Calculated properties

a-LaAlO3, reaction La-O + CH3OH → La-OCH3 + H-O of one molecule with one La-O bond, for one 2.79 Å bond chosen for a low-energy transition state, attacked La bonded to 6 O, leaving O bonded to 4 La at 87°, 127° and 130° to that bond / r2SCAN+rVV10 (remark: this method missed its lab check on reaction energies; a learned potential made the glass; other bonds change too; the search is unsure in glasses with a metal; the molecule falls apart with no barrier; the attacked bond doesn't fully break) / free energy of reaction (each gas at 1 bar, 25 °C): -0.39 eV / free energy of reaction (each gas at 1 bar, 400 °C): 0.37 eV / free energy of reaction (each gas at 1 bar, 900 °C): 1.34 eV